Computed values

A surface W atom (bonded to 10 W, and to Mg of the adsorbate; 0.1 Å below the adsorbate-free surface's top heavy atom; one of 2 alike) beside intact adsorbed MgCp2 on uncovered (110) face of tungsten (surface coverage 0.88 nm⁻²) was studied in r²SCAN on r²SCAN+rVV10 geometries (remark: partly dissociated, with a bond stretched by over 18%), where its W Bader charge (ground state) equals -0.27 e and its Bader charge of W with the core hole (hole charge included) equals -0.86 e.